PtNb2Zr2 in I4/mmm by DFT-r2SCAN -> colour CIELAB (L*) 83, colour CIELAB (a*) 1, colour CIELAB (b*) 4, colour CIELAB (C*) 4
Sc6GeTe2Se3 in C2/m by DFT-r2SCAN -> reflectance (450 nm) 31 %, reflectance (550 nm) 30 %, reflectance (633 nm) 31 %, reflectance (650 nm) 30 %
CdAsP in I212121 by GW (G₀W₀@r2SCAN) -> theoretical band gap 1.2 eV
BaSr4Al9 in R-3m by DFT-r2SCAN -> interband ε2 (0.5 eV) 53, interband ε2 (0.75 eV) 45, interband ε2 (1 eV) 35, interband ε2 (1.25 eV) 25, interband ε2 (1.5 eV) 22, interband ε2 (2 eV) 21
Zr2Pt3 in Cmcm by DFT-r2SCAN -> interband ε2 (0.5 eV) 56, interband ε2 (0.75 eV) 31, interband ε2 (1 eV) 24, interband ε2 (1.25 eV) 25, interband ε2 (1.5 eV) 16, interband ε2 (2 eV) 11
NpNa2SbSe4 in P2/m by r2SCAN+rVV10 -> magnetic moment 0.0 μB per atom
Cu5O2(PO4)2 in P-1 by DFT-r2SCAN -> elastic constant (C45) -8.9 GPa, elastic constant (C46) 5.7 GPa, elastic constant (C56) 0.7 GPa
Al5AgPtCa in Imm2 by DFT-r2SCAN -> electrons per atom (filled shells, Pt 5d) 9.1, band centre from the Fermi level (filled shells, Pt 5d) -4.48 eV, electrons per atom (filled shells, Ag 4d) 9.7, band centre from the Fermi level (filled shells, Ag 4d) -6.32 eV, electrons per atom (filled shells, Al 3p) 2.3, band centre from the Fermi level (filled shells, Al 3p) -3.67 eV
C9H8BrN3O in P-1 by r2SCAN+rVV10 -> energy above hull 375 meV/atom, cohesive energy 4.85 eV/atom, density 1.86 g/cm³
CaPd4P2 in P42/mnm by DFT-r2SCAN -> states at the Fermi level per eV per atom of its element (Ca 3d) 0.31, states at the Fermi level per eV per atom of its element (Pd 4d) 0.43, states at the Fermi level per eV per atom of its element (P 3p) 0.64
Pd4Au3Sn2 in C2/m by DFT-r2SCAN -> absorption of a small sphere in water (400 to 700 nm) 23 μm²/μm³, absorption of a small sphere in water (700 to 1350 nm) 4.5 μm²/μm³
C12H6N4O2S in P-1 by r2SCAN+rVV10 -> mean Bader charge (C) 0.31 e, mean Bader charge (H) 0.12 e, mean Bader charge (O) -1.36 e, mean Bader charge (N) -1.27 e, mean Bader charge (S) 3.40 e
Pt8Mg2Sb in P4/mmm by DFT-r2SCAN -> elastic constant (C11) 268 GPa, elastic constant (C12) 162 GPa, elastic constant (C13) 155 GPa, elastic constant (C33) 265 GPa, elastic constant (C44) 89.6 GPa, elastic constant (C66) 106 GPa
Ge2As2O7 in P-1 by DFT-r2SCAN -> energy above hull 76 meV/atom, cohesive energy 4.53 eV/atom, density 3.86 g/cm³
BaVF6 in C2/m by r2SCAN+U -> magnetic moment 0.1 μB per atom
AuAg5Ca6 in Cmmm by DFT-r2SCAN -> wavelength (dip in reflectance) 690 nm, reflectance (dip in reflectance) 58 %
Ag7Cu2Pd2 in C2/m by DFT-r2SCAN -> volume 16 Å³ per atom
NbTi2Hf in P2_1/m by DFT-r2SCAN -> magnetic moment 0.0 μB per atom
ZnMn8Nb3 in Cm by DFT-r2SCAN -> states at the Fermi level per eV per atom of its element (Nb 4d) 0.81, states at the Fermi level per eV per atom of its element (Mn 3d) 0.61, states at the Fermi level per eV per atom of its element (Zn 3d) 0.016
LaSeCl in Pnma by r2SCAN+rVV10 -> band centre from the valence band top (filled shells, Cl 3p) -4.14 eV
Pu7AsCl12 in R-3 by r2SCAN+U -> electrons per atom (filled shells, Pu 6d) 1.2, band centre from the Fermi level (filled shells, Pu 6d) -5.21 eV, electrons per atom (filled shells, Pu 5f) 5.8, band centre from the Fermi level (filled shells, Pu 5f) -0.93 eV, electrons per atom (filled shells, As 4s) 1.3, band centre from the Fermi level (filled shells, As 4s) -10.97 eV
Al3AgMg2 in P6_3/mmc by DFT-r2SCAN -> colour CIELAB (L*) 90, colour CIELAB (a*) 1, colour CIELAB (b*) 0.00, colour CIELAB (C*) 1
Fe2BaO4 in P6_322 by DFT-r2SCAN -> mean spins with what they induce (Fe) 4.54 μB
Hg5O4Br2 in Ibam by DFT-r2SCAN -> elastic constant (C44) 9.3 GPa, elastic constant (C55) 14.4 GPa, elastic constant (C66) 9.0 GPa
Ta4RhPt3 in C2/m by DFT-r2SCAN -> field gradient Vzz (Rh) -5.60 ×10²¹ V/m², field gradient's asymmetry (Rh) 0.00
MnRh14Ir in P4/mmm by DFT-r2SCAN -> electrons per atom (filled shells, Mn 3d) 5.5, band centre from the Fermi level (filled shells, Mn 3d) -2.84 eV, electrons per atom (filled shells, Rh 4d) 8.2, band centre from the Fermi level (filled shells, Rh 4d) -3.09 eV, electrons per atom (filled shells, Ir 5d) 7.8, band centre from the Fermi level (filled shells, Ir 5d) -3.66 eV
V6Mn5Co in Immm by DFT-r2SCAN -> plasma frequency 3.40 eV, rms Fermi velocity 3.31 ×10⁵ m/s, resistivity times mean free path 15.7 ×10⁻¹⁶ Ω m², lowest plasma frequency 3.27 eV, highest plasma frequency 3.59 eV, resistivity times mean free path along best axis 14.2 ×10⁻¹⁶ Ω m²
LaAu2InGe in P4/nmm by DFT-r2SCAN -> states at the Fermi level per eV per atom of its element (La 5d) 0.59, states at the Fermi level per eV per atom of its element (La 4f) 0.095, states at the Fermi level per eV per atom of its element (Au 5d) 0.083, states at the Fermi level per eV per atom of its element (In 5s) 0.035, states at the Fermi level per eV per atom of its element (In 5p) 0.28, states at the Fermi level per eV per atom of its element (Ge 4s) 0.028
AuSc2Si in Amm2 by DFT-r2SCAN -> states at the Fermi level per eV per atom of its element (Sc 3d) 0.44, states at the Fermi level per eV per atom of its element (Au 5d) 0.044, states at the Fermi level per eV per atom of its element (Si 3p) 0.081
Ga4Mg4Ba5 in I4/m by DFT-r2SCAN -> formation energy -0.3 eV per atom
Zn2Au10La in Fmmm by DFT-r2SCAN -> mean interband ε2 from 800 to 2500 nm 60
AlPtTeO6 in P4_2nm by DFT-r2SCAN -> resistivity times mean free path along worst axis 116 ×10⁻¹⁶ Ω m²